Simulation summary

Compound  Symmetry  Case  Theory  Remark  Result
trigonal AlGa2N3  P3m1  [0001] axis strained by +2.4%, remaining dimensions unchanged  GGA-PBEsol  -  minimum optical phonon frequency ω_min at the Γ point (imaginary modes negative) 121.8 cm-1; direction-averaged optical dielectric constant 5.521; directionally averaged long-wavelength refractive index 2.350; birefringence (ne − no) 0.025
orthorhombic Ta2LiCsO6  Pmm2  -  SevenNet-0+D3(BJ) (machine-learned potential)  doubtful: it relaxed to a cell whose proportions differ from the given one's by over 8%  minimum optical phonon frequency ω_min at the Γ point (imaginary modes negative) 72.40 cm-1
NaLiAu2Se2  P4mm  -  PET-OMat-S (machine-learned potential)  -  minimum optical phonon frequency ω_min at the Γ point (imaginary modes negative) -78.84 cm-1
trigonal ZnMgO2  P3m1  biaxial ε∥ = +0.8%, (0001) plane  rigid-ion Morse (force field)  -  minimum optical phonon frequency ω_min at the Γ point (imaginary modes negative) 142.6 cm-1